Task: estimate the AM05 result for Sn$_2$GeTe$_3$Se (Cm, No. 8) (remark: doubtful: it includes the strain energy of another functional's geometry).
Answer: mixing energy relative to Sn$_2$GeTe$_4$ and Sn$_2$GeSe$_4$ in the C2/m structure -1.453 meV atom⁻¹